First-principles data

tetragonal AgMgVO<sub>4</sub> [I-4, No. 82] by r²SCAN -> distance to the next valence band 0.27 eV
rhombohedral Bi<sub>2</sub>NiTiO<sub>6</sub> [R3, No. 146] by r2SCAN+U -> calculated band gap 2.97 eV